First-principles data

| crystal | system | functional | remark | transition-state energy referenced to the vapor-phase reactant [eV] |
|---|---|---|---|---|
| dissociation of adsorbed CH3OH into adsorbed CH2OH and H on CH2CHCH2-precovered Mo(321) (2.7 CH2CHCH2 per nm²) | 1.11 nm² cell | optB88-vdW//rev-vdW-DF2 | the same calculation in rev-vdW-DF2 missed its lab check on clean surfaces' barriers; the layer rearranges into a higher form than its reference, and a lower one may exist; any barrier to entering the layer is left out | 0.07 |